## Si₈SeS₃ (space group #8)
r2SCAN+rVV10 results
mean Se–neighbor distance (2 nearest neighbors): 2.316 angstrom
mean S–neighbor distance (2 nearest neighbors): 2.184 angstrom

## TiFeCoGa (space group F-43m)
r2SCAN meta-GGA results
unit-cell parameter a: 5.758 angstrom
theoretical density: 8.086 g/cm³
average distance from each atom to its closest neighbor: 2.493 angstrom
min. internuclear distance: 2.493 angstrom

## Zr2Ta3Ir (space group P63/mmc), (10-10) surface, 9.5 Å film
HSE06 hybrid DFT results
density of states within about 0.2 eV of the Fermi energy: 0.899 states/eV per atom

## Al₃N₂P (space group #8), neutral P-on-Al antisite defect (site 5 of 6), 36-atom cell, chemical potentials of the pure elements
vdW-DF3-opt1 results
remark: doubtful: it includes the strain energy of another functional's geometry
formation enthalpy: 3.56 eV

## CePt₄In (space group #216)
r2SCAN meta-GGA results
density of states within about 0.4 eV of the Fermi energy: 1.274 states/eV per atom

## Li₃AgCd₂Ge₂Se₆Te₂ (space group #1)
PET-OMat-S (machine-learned potential) results
arithmetic mean of the Voigt and Reuss shear moduli: 14.13 GPa
Young's modulus E in the Hill approximation: 37.02 GPa
maximum phonon frequency at Γ (simulation cell): 357.5 cm^-1
ΔH_mix relative to Li₂CdGeSe₃Te (Cm) and Ag₂CdGeSe₃Te (Cm): 0.221 meV/atom
νH: 0.310
longitudinal sound speed in the polycrystalline material: 3.313 km s⁻¹

## YInSe3 (space group P21/m), (100) surface, 13.9 Å film
rSCAN results
IP: 5.91 eV

## PdAuSb₂, (101̄0) slab, ≈15-Å-thick layer
HSE06 hybrid DFT results
calculated bandgap energy: 0.00 eV

## Hf₂S₃Te, free-standing 2D crystal
GAM results
remark: doubtful
electron affinity (EA): 4.88 eV

## SnS₂ (tin disulfide) (space group #227), Mo-for-Sn substitution, sublattice concentration 1/16
mBJ results
total magnetization of the cell: 2 μB
maximum atom-resolved spin moment: 1.634 μB

## (110) SrIn₂I₄ surface (space group #12), 13.3 Å thick layer
r2SCAN meta-GGA results
surface energy σ: 0.16 J/m²

## (0001) Rh₃Al₄ surface (space group #166), 6.7 Å thick layer
r2SCAN meta-GGA results
density of states within about 0.2 eV of the Fermi energy: 0.477 states/eV per atom

## chalcopyrite copper aluminum disulfide, Li-for-Cu substitution, sublattice concentration 1/10
HSE06 hybrid DFT results
unit-cell parameter a: 5.356 angstrom
cell length c: 10.46 angstrom
mean distance between the dopant and its 4 nearest neighbours: 2.382 angstrom
volume change per atom: 0.433 %

## AuAsTe (space group C2/m), (100) surface, 11.8 Å film
DFT (PBEsol) results
density of states within about 0.2 eV of the Fermi energy: 0.459 states/eV per atom

## Au2AgSn (space group P4/mmm), Cd substituting for Ag, 1 in 8
r2SCAN+SOC results
density of states within about 0.4 eV of the Fermi energy: 0.292 states/eV per atom

## Ta₂CrRu₃ (space group #166)
mBEEF results
density of states within about 0.4 eV of the Fermi energy: 0.983 states/eV per atom

## YAgCuIn (space group F-43m)
mTASK results
density of states within about 0.2 eV of the Fermi energy: 0.296 states/eV per atom
average band velocity magnitude at EF: 8.338 10⁵ m/s

## Bi₃InSb₂Te₉ (space group #8), free-standing 2D crystal, layer count 2
DFT-LDA results
calculated minimum direct energy gap: 0.544 eV

## (100) MgLaAgSi₂ surface (space group #119), 4.2 Å thick layer
PBEsol+D3 results
remark: doubtful: it includes the strain energy of another functional's geometry
surface energy σ: 1.47 J/m²

## Zn₆SSe₅ (space group #25), neutral vacant Se site (site 3 of 3), 24-atom cell, chemical potentials of the pure elements
HSE06 hybrid DFT results
formation enthalpy: 3.94 eV

## NiAs-type aluminum arsenide (space group #194)
HSE03 results
density of states within about 0.4 eV of the Fermi energy: 0.164 states/eV per atom

## TaSi₂ (tantalum disilicide) (space group #151), Mo-for-Si substitution, sublattice concentration 1/18
HSE06 hybrid DFT results
density of states within about 0.4 eV of the Fermi energy: 0.278 states/eV per atom

## La2Fe2CSi2 (space group C2/m)
PET-OMat-S (machine-learned potential) results
formation enthalpy: -0.61 eV atom⁻¹

## Cs₂Sb (space group #62)
N12 results
remark: doubtful: it includes the strain energy of another functional's geometry
formation enthalpy: -0.27 eV atom⁻¹